Calculated properties

trigonal Ta2MgEu3O9 [P-3m1] / DFT-r2SCAN / valence band effective density of states Nv at 300 K 2.8e+21 cm^-3 / splitting between the top valence band and the next same-spin band 0.00 eV
C10H22Cl2CuN2O8S2 [P-1] / r2SCAN+rVV10 / per-atom electron population of the occupied N(2p) states 3.6 / band center ε_2p − E_VBM of occupied N states -6.19 eV / per-atom electron population of the occupied H(1s) states 0.6 / band center ε_1s − E_VBM of occupied H states -6.12 eV / per-atom electron population of the occupied Cu(3d) states 9.4 / band center ε_3d − E_VBM of occupied Cu states -2.76 eV
tetragonal AlRu5Y2Si2 [P4/mbm] / DFT-r2SCAN / average interband dielectric loss factor ε″ over the 800–2500 nm band 21
tetragonal Ir4SiP [P4/mmm] / DFT-r2SCAN / real part ε1 of the complex permittivity for 633 nm light -7.5 / ε2 at 633 nm 4.4
CsK2AlF6 [P21/c] / DFT-r2SCAN / energy above hull (E_hull) 50 meV atom⁻¹ / atomisation energy per atom 4.52 eV atom⁻¹ / theoretical density 3.38 g cm⁻³
monoclinic Sn3AgLa3 [C2/m] / DFT-r2SCAN / bulk modulus 60 GPa
monoclinic C12H8CdI2N4O [P21] / r2SCAN+rVV10 / effective mass of electrons at an angle of 16° to the normal of the ab plane 1.7 m0 / electron effective mass in a direction tilted 16 degrees from the a axis 6.5 m0 / effective mass of electrons along the crystallographic b axis 38 m0
orthorhombic In2CaS4 [Imma] / DFT-r2SCAN / elastic stiffness C11 101 GPa / elastic stiffness C12 39.3 GPa / elastic stiffness C13 55.2 GPa / elastic stiffness C22 111 GPa / elastic stiffness C23 60.0 GPa / elastic stiffness C33 87.4 GPa